Simulation summary

Task: estimate the PBEsol result for half-Heusler MgNiSb (space group F-43m) (wavelength: 555, thickness: 200).
Answer: smallest principal value of ħω_p 5.90 eV, intermediate principal plasma energy normalized to the largest 1, reflectivity at 555 nm 22 %, −ε′/ε″ (555 nm) 0.00, L* value 56.9 and a* value 12

Task: estimate the r²SCAN result for triclinic FeGa$_2$Al$_6$ (space group P$\bar{1}$) (wavelength: 555, thickness: 10).
Answer: smallest principal value of ħω_p 3.84 eV, intermediate principal plasma energy normalized to the largest 0.87, reflectivity at 555 nm 72 %, −ε′/ε″ (555 nm) 0.44, L* value 88 and a* value 0.00

Q: What does r²SCAN give for orthorhombic Y$_2$AsO (space group Pmmn)?
A: The smallest principal value of ħω_p is 0.25 eV, the intermediate principal plasma energy normalized to the largest is 0.63, the flat-surface absorptance averaged over the solar spectrum is 68 %, the visible light transmittance of a film 200 nm thick is 1 %, the −ε′/ε″ (555 nm) is 0.00 and the reflectivity at 555 nm is 27 %.

Task: estimate the r²SCAN result for orthorhombic VWNi$_6$ (space group Pmm2) (wavelength: 633, thickness: 10).
Answer: smallest principal value of ħω_p 2.40 eV, intermediate principal plasma energy normalized to the largest 0.74, reflectivity at 633 nm 63 %, −ε′/ε″ (633 nm) 0.00, L* value 84 and a* value -1

Q: What does PBEsol give for cubic Y$_6$In$_2$O (space group Fm$\bar{3}$m) (wavelength: 555, thickness: 200)?
A: The smallest principal value of ħω_p is 2.98 eV, the intermediate principal plasma energy normalized to the largest is 1, the reflectivity at 555 nm is 56 %, the −ε′/ε″ (555 nm) is 0.44, the L* value is 79.8 and the a* value is 1.

Task: estimate the r²SCAN result for InZr2S4 (space group P2/m).
Answer: smallest principal value of ħω_p 1.44 eV, intermediate principal plasma energy normalized to the largest 0.86, flat-surface absorptance averaged over the solar spectrum 70 %, visible light transmittance of a film 10 nm thick 59 %, −ε′/ε″ (633 nm) 0.00 and reflectivity at 633 nm 24 %

Q: What does r²SCAN give for rhombohedral Ir$_3$Te$_8$?
A: The smallest principal value of ħω_p is 1.49 eV, the intermediate principal plasma energy normalized to the largest is 1, the flat-surface absorptance averaged over the solar spectrum is 55 %, the visible light transmittance of a film 200 nm thick is 0.00 %, the −ε′/ε″ (555 nm) is 0.00 and the reflectivity at 555 nm is 47 %.

Q: What does r2SCAN+rVV10 give for tetragonal SrGa$_3$Ge (space group I4mm) (wavelength: 633, thickness: 10)?
A: The smallest principal value of ħω_p is 2.38 eV, the intermediate principal plasma energy normalized to the largest is 1, the reflectivity at 633 nm is 60 %, the −ε′/ε″ (633 nm) is 0.00, the L* value is 82 and the a* value is 1.

Q: What does r²SCAN give for tetragonal Hf$_2$Pd (space group I4/mmm) (wavelength: 633, thickness: 10)?
A: The smallest principal value of ħω_p is 4.61 eV, the intermediate principal plasma energy normalized to the largest is 1, the reflectivity at 633 nm is 62 %, the −ε′/ε″ (633 nm) is 0.08, the L* value is 80 and the a* value is 3.

Q: What does PBEsol give for tetragonal Ta$_2$Ru (space group I4/mmm) (wavelength: 633, thickness: 10)?
A: The smallest principal value of ħω_p is 4.96 eV, the intermediate principal plasma energy normalized to the largest is 1, the reflectivity at 633 nm is 53 %, the −ε′/ε″ (633 nm) is 0.00, the L* value is 80 and the a* value is -2.

Task: estimate the r2SCAN+rVV10 result for tetragonal TlSr$_4$O$_5$ (space group I4/m).
Answer: smallest principal value of ħω_p 0.41 eV, intermediate principal plasma energy normalized to the largest 0.13, flat-surface absorptance averaged over the solar spectrum 77 %, visible light transmittance of a film 10 nm thick 67 %, −ε′/ε″ (633 nm) 0.00 and reflectivity at 633 nm 21 %